At the r2SCAN level, B4SbAsP2 [No. 6] shows a volume of 13.6 Å³/atom.